Calculated properties

## MgGa2SnN4 [I-42m], V substituting for Sn, 1 in 4
r2SCAN meta-GGA results
lattice constant a: 4.625 Å
lattice constant c: 9.262 Å
mean distance from the doped site to its 4 nearest neighbours: 1.899 Å
change in volume per atom: -1.740 %

## rhombohedral Zr2VFe3 [R-3m]
r2SCAN meta-GGA results
remark: doubtful
lattice constant a: 5.096 Å
lattice constant c: 12.30 Å

## VHf2NbC4 [P-1], Cl substituting for C (next to 3 Hf, 1 Nb and 2 V), 1 in 16
r2SCAN meta-GGA results
lattice constant a: 3.199 Å
lattice constant b: 5.561 Å
lattice constant c: 5.562 Å
mean distance from the doped site to its 6 nearest neighbours: 2.526 Å
change in volume per atom: 3.629 %

## monoclinic In7P5Sb2 [Cm], Zn dopant on an In site (site 6 of 7), 1 of 21 replaced
r2SCAN meta-GGA results
lattice constant a: 7.379 Å
lattice constant b: 4.262 Å
lattice constant c: 24.91 Å
mean distance from the doped site to its 4 nearest neighbours: 2.507 Å
change in volume per atom: -1.655 %

## VPd3 [Pm-3m], Mo substituting for V, 25% Mo
DFT (PBEsol) results
lattice constant a: 3.852 Å
mean distance from the doped site to its 12 nearest neighbours: 2.722 Å
change in volume per atom: 1.148 %

## tetragonal Mn2IrCo2NiGa2 [P-4m2], Pt dopant on a Ni site, 1 of 4 replaced
DFT (PBEsol) results
lattice constant a: 4.115 Å
lattice constant c: 5.768 Å
mean distance from the doped site to its 8 nearest neighbours: 2.553 Å
change in volume per atom: 1.530 %

## chalcopyrite CdSiAs2, Hg dopant on a Cd site, 1 of 10 replaced
r2SCAN meta-GGA results
lattice constant a: 5.916 Å
lattice constant c: 10.95 Å
mean distance from the doped site to its 4 nearest neighbours: 2.653 Å
change in volume per atom: 0.046 %

## trigonal ScGa2Al3N6 [P3m1]
r2SCAN meta-GGA results
lattice constant a: 3.190 Å
lattice constant c: 15.48 Å

## tetragonal Zr2Si [I4/mcm], Y dopant on a Zr site, Y doping level: 25%
r2SCAN meta-GGA results
lattice constant a: 6.756 Å
lattice constant c: 5.414 Å
mean distance from the doped site to its 15 nearest neighbours: 3.286 Å
change in volume per atom: 6.120 %

## VCu2, (101) slab, ≈10-Å-thick layer, film plane {331} in the underlying cubic frame
DFT (PBEsol) results
lattice constant a: 2.504 Å
lattice constant b: 11.60 Å
mean distance to the nearest neighbour: 2.447 Å
height between the outermost atoms: 8.830 Å

## tetragonal TiAgZn6 [P4/mmm]
r2SCAN meta-GGA results
lattice constant a: 4.074 Å
lattice constant c: 7.085 Å

## Ga3Al3As4Sb2 [P3m1]
DFT (PBEsol) results
lattice constant a: 4.121 Å
lattice constant c: 20.25 Å

## Zr3AlC [Cmcm]
r2SCAN meta-GGA results
lattice constant a: 3.409 Å
lattice constant b: 11.68 Å
lattice constant c: 9.147 Å

## orthorhombic ordered In0.6Al0.4P0.4As0.6 [Imm2]
HSE06 hybrid DFT results
lattice constant a: 4.130 Å
lattice constant b: 4.141 Å
lattice constant c: 29.28 Å
density: 4.544 g/cm³
mean distance to the nearest neighbour: 2.513 Å
shortest distance between two atoms: 2.418 Å

## Cu2CdGeS3Se [Cm]
HSE06 hybrid DFT results
lattice constant a: 7.912 Å
lattice constant b: 7.884 Å
lattice constant c: 6.630 Å
density: 4.844 g/cm³
mean distance to the nearest neighbour: 2.316 Å
β of the conventional cell: 126.1 °

## B1 KI
DFT (PBEsol) results
lattice constant a: 7.014 Å
density: 3.195 g/cm³
mean distance to the nearest neighbour: 3.507 Å
mean distance from I to its 6 nearest neighbours: 3.507 Å
expt.: a = 7.06 Å, density = 3.1257 g/cm³

## LaYb3S6 [P21/m], Cl substituting for S (site 1 of 6), 1 in 24
r2SCAN meta-GGA results
lattice constant a: 11.00 Å
lattice constant b: 3.991 Å
lattice constant c: 11.32 Å
mean distance from the doped site to its 4 nearest neighbours: 2.846 Å
change in volume per atom: 0.418 %

## skippenite (Bi2Se2Te) [R-3m]
r²SCAN+D3(BJ) results
lattice constant a: 4.234 Å
lattice constant c: 29.97 Å
expt.: a = 4.218, c = 29.24 Å (tetradymite type)

## trigonal TiPt2SSe5 [P3m1]
r²SCAN+D3(BJ) results
lattice constant a: 3.637 Å
lattice constant c: 16.69 Å

## Hf2TiGe2 [P4/mbm]
r2SCAN meta-GGA results
lattice constant a: 6.908 Å
lattice constant c: 3.751 Å
density: 10.21 g/cm³
mean distance to the nearest neighbour: 2.649 Å
shortest distance between two atoms: 2.589 Å

## Pt3Al [P4/mbm], Hf substituting for Al, 1 in 8
r2SCAN meta-GGA results
lattice constant a: 5.523 Å
lattice constant c: 7.814 Å
mean distance from the doped site to its 10 nearest neighbours: 2.788 Å
change in volume per atom: 1.011 %

## trigonal ordered Ta0.5Nb0.5N [P321]
r2SCAN meta-GGA results
lattice constant a: 5.213 Å
lattice constant c: 5.817 Å

## monoclinic ordered LiBa0.5Ca0.5P [C2/m]
DFT (PBEsol) results
lattice constant a: 7.600 Å
lattice constant b: 4.388 Å
lattice constant c: 7.679 Å
density: 3.284 g/cm³
mean distance to the nearest neighbour: 2.737 Å
mean distance from Ca to its 12 nearest neighbours: 2.954 Å

## trigonal SrAg2SeTe [P3m1]
HSE06 hybrid DFT results
lattice constant a: 4.588 Å
lattice constant c: 7.487 Å
density: 6.203 g/cm³
mean distance to the nearest neighbour: 2.875 Å
shortest distance between two atoms: 2.788 Å

## tetragonal AgGaSnS4 [I-4], Bi dopant on a Sn site, 1 of 5 replaced
r2SCAN meta-GGA results
lattice constant a: 5.791 Å
lattice constant c: 10.28 Å
mean distance from the doped site to its 4 nearest neighbours: 2.613 Å
change in volume per atom: 1.462 %

## WMo2S6 [Cm]
r²SCAN+D3(BJ) results
lattice constant a: 5.494 Å
lattice constant b: 9.516 Å
lattice constant c: 6.425 Å
density: 5.860 g/cm³
mean distance to the nearest neighbour: 2.399 Å
β of the conventional cell: 106.6 °

## rock-salt CdS [Fm-3m], vanadium dopant on a Cd site, V doping level: 6.25%
r2SCAN meta-GGA results
lattice constant a: 5.433 Å
mean distance from the doped site to its 6 nearest neighbours: 2.605 Å
change in volume per atom: -1.122 %

## monoclinic Ca2MgNi2 [C2/m], Mn dopant on a Mg site, 1 of 7 replaced
DFT (PBEsol) results
lattice constant a: 6.900 Å
lattice constant b: 8.748 Å
lattice constant c: 4.141 Å
mean distance from the doped site to its 4 nearest neighbours: 2.440 Å
change in volume per atom: -1.126 %

## Y2AuZn5 [P21/m], Sn substituting for Zn (6-fold site), 1 in 20
DFT (PBEsol) results
lattice constant a: 4.170 Å
lattice constant b: 8.949 Å
lattice constant c: 8.257 Å
mean distance from the doped site to its 6 nearest neighbours: 2.737 Å
change in volume per atom: 1.653 %

## monoclinic Pt2Se3 [C2/m]
r²SCAN+D3(BJ) results
lattice constant a: 6.475 Å
lattice constant b: 3.739 Å
lattice constant c: 16.77 Å

## Bi3SbSTe5 [Cm]
rVV10 results
lattice constant a: 7.623 Å
lattice constant b: 4.406 Å
lattice constant c: 20.36 Å

## β-Mn-type Mo3Al2C, vanadium dopant on a Mo site, 1 of 12 replaced
r2SCAN meta-GGA results
lattice constant a: 6.838 Å
mean distance from the doped site to its 2 nearest neighbours: 2.069 Å
change in volume per atom: -0.678 %